First-principles data

We ran r²SCAN on the random-alloy phase of Ca0.067Zn0.933Se (space group F-43m) and found that its ΔH_f is -0.91 eV/atom. We ran r²SCAN on the random-alloy phase of ScTa0.65Nb0.35O4 (space group P2/c) and found that its ΔH_f is -3.44 eV/atom. When the random-alloy phase of RuGe0.25Si0.75 (space group P2_13) is calculated with r²SCAN, the ΔH_f is -0.55 eV/atom. We ran r²SCAN on the random-alloy phase of Hf0.119Sn0.881O2 (space group P4_2/mnm) and found that its ΔH_f is -2.09 eV/atom. When Mg3Al14O24 (space group Cm) is calculated with r²SCAN, the ΔH_f is -3.26 eV/atom. When a random alloy of SrGa2Al2O7 (space group C2/c) is calculated with r²SCAN, the ΔH_f is -2.81 eV/atom. We ran r²SCAN on a random alloy of Ti2In0.5Ga0.5N (space group P63/mmc) and found that its ΔH_f is -1.26 eV/atom. We ran r²SCAN on K2NiF4-type Ca2GeO4 and found that its ΔH_f is -2.70 eV/atom. We ran r²SCAN on Sr3Au8Ge3 (space group Pnnm) and found that its ΔH_f is -0.55 eV/atom. We ran r²SCAN+rVV10 on the random-alloy phase of Au0.278Bi1.722Se3 (space group R-3m) (remark: Its Au was calculated without spin, though such an ion may have a moment. In our three tests the state with spin was the lower, so these values may be a wrong state's) and found that its ΔH_f is -0.33 eV/atom. We ran r²SCAN on the random-alloy phase of Rh1.5Co0.5MnAl (space group Fm-3m) and found that its ΔH_f is -0.71 eV/atom. When a random alloy of Al2.533Sb1.467C3 (space group R-3m) is calculated with r²SCAN (remark: The cell didn't keep the structure that is given, since its atoms moved up to 1.2 Å from their sites, so its values are those of a distorted form), the ΔH_f is 0.44 eV/atom. When the random-alloy phase of Mo0.5Fe0.5 (space group Im-3m) is calculated with r²SCAN, the ΔH_f is 0.15 eV/atom. We ran r²SCAN on the random-alloy phase of IrSc0.267Al0.733 (space group Pm-3m) and found that its ΔH_f is -1.05 eV/atom. When SrIrGe (space group P4/nmm) is calculated with r²SCAN+rVV10, the ΔH_f is -0.65 eV/atom. We ran r²SCAN+U on CaCu3Co4O12 (space group Im-3) and found that its ΔH_f is -1.21 eV/atom.